## β-Si3N4(0001) with 6.0 OH and 6.0 NH per nm², reaction N-H* + Hf(NMe2)4 → N-Hf(NMe2)3* + HNMe2 (Hf(NMe2)4 = tetrakis(dimethylamido)hafnium) at a full inhibitor layer of bis(dimethylamino)dimethylsilane (bound by SiMe2(NMe2)2 + H* → SiC4H12N* + C2H7N; 2.0 per nm²), 1.50 nm² cell, gas at 10 Pa
transition-state theory on optB88-vdW//r2SCAN+rVV10 results
remark: not checked against measurements; a surface atom is drawn up, over an unknown barrier; from a constrained structure, not a true saddle; other bonds change too; the slab has a lower form; with estimated vibrations
log10 of the forward rate constant from the adsorbed state (s⁻¹) at 250 °C: -35.9

## amorphous TiO2 with 4.1 OH per nm², reaction MoCl5 → MoCl4* + Cl* at a full inhibitor layer of aniline (bound by aniline + OH* → C6H6N* + H2O; 2.7 per nm²), 1.46 nm² cell, gas at 10 Pa
transition-state theory on optB88-vdW//r2SCAN+rVV10 results
remark: not checked against measurements; its electronic state is in doubt; one patch of a glass that a learned potential made; with estimated vibrations
log10 of the forward rate constant from the adsorbed state (s⁻¹) at 400 °C: 9.8

## clean TiSi$_{2}$(001) with the C54 structure, reaction [C2H3O2]* + Hf(NMe2)4 → NMe2* + [C2H3O2]Hf(NMe2)3* (Hf(NMe2)4 = tetrakis(dimethylamido)hafnium) at a full inhibitor layer of acetic acid (bound by AcOH → C2H3O2* + H*; 3.2 per nm²), less one molecule per cell,, supercell area 1.57 nm², p$_{gas}$ = 10 Pa
transition-state theory on optB88-vdW//r2SCAN+rVV10 results
remark: not checked against measurements; an unconfirmed saddle; the slab has a lower form; with estimated vibrations
log10 of the forward rate constant from the adsorbed state (s⁻¹) at 250 °C: -0.8

## pristine W(110), reaction Si2Cl6 → Si(SiCl3)Cl2* + Cl* at a full inhibitor layer of butanethiol (bound by BuSH → C4H9* + S* + ½ H2; 2.7 per nm²), supercell area 1.48 nm², p$_{gas}$ = 10 Pa
transition-state theory on optB88-vdW//r2SCAN+rVV10 results
remark: not checked against measurements; from a constrained structure, not a true saddle; the true top may be higher; with estimated vibrations
log10 of the forward rate constant from the adsorbed state (s⁻¹) at 400 °C: 9.1

## amorphous SiO2 with 4.1 OH per nm², reaction O-H* + Mo(NtBu)2(NMe2)2 → O-Mo(NtBu)2(NMe2)* + HNMe2 (Mo(NtBu)2(NMe2)2 = bis(tert-butylimido)bis(dimethylamido)molybdenum) at a full inhibitor layer of butylphosphonic acid (bound by BuPO3H2 + OH* → PC4H10O3* + H2O; 3.4 per nm²), 1.45 nm² cell, gas at 10 Pa
transition-state theory on ωB97M-V//r2SCAN+rVV10 results
remark: not checked against measurements; from a constrained structure, not a true saddle; one patch of a glass that a learned potential made; the slab has a lower form; with estimated vibrations
log10 of the forward rate constant from the adsorbed state (s⁻¹) at 250 °C: -35.4

## Cu$_{2}$O(100) model of the Cu native oxide, with 5.6 bridging OH sites per nm², reaction Hf(NMe2)4 → Hf(NMe2)3* + NMe2* (Hf(NMe2)4 = tetrakis(dimethylamido)hafnium) at a full inhibitor layer of ethanol (bound by EtOH + OH* → C2H5O* + H2O; 5.6 per nm²), supercell area 1.43 nm², p$_{gas}$ = 10 Pa
transition-state theory on HSE06-D3(BJ)//r2SCAN+rVV10 results
remark: not checked against measurements; a surface atom is drawn up, over an unknown barrier; from a constrained structure, not a true saddle; with estimated vibrations
log10 of the forward rate constant from the adsorbed state (s⁻¹) at 250 °C: -35.9

## pristine Cu(111), reaction HfCl4 → HfCl3* + Cl* at a full inhibitor layer of butylphosphonic acid (bound by BuPO3H2 → PC4H10O3* + ½ H2; 5.4 per nm²), supercell area 1.48 nm², p$_{gas}$ = 10 Pa
transition-state theory on optB88-vdW//r2SCAN+rVV10 results
remark: not checked against measurements; from a constrained structure, not a true saddle; the inhibitors move aside, over an unknown barrier; the top may be a constrained point on the way into the layer; with estimated vibrations
log10 of the forward rate constant from the adsorbed state (s⁻¹) at 250 °C: -19.7

## bare TiN(100), reaction Ru(tmm)(CO)3 → Ru(tmm)(CO)2* + CO* (Ru(tmm)(CO)3 = tricarbonyl(trimethylenemethane)ruthenium) at a full inhibitor layer of methanethiol (bound by MeSH → CH3S* + ½ H2; 6.2 per nm²), less one molecule per cell,, 1.78 nm² cell, gas at 10 Pa
transition-state theory on rev-vdW-DF2//r2SCAN+rVV10 results
remark: not checked against measurements; an unconfirmed saddle; other bonds change too; with estimated vibrations
log10 of the forward rate constant from the adsorbed state (s⁻¹) at 250 °C: -11.4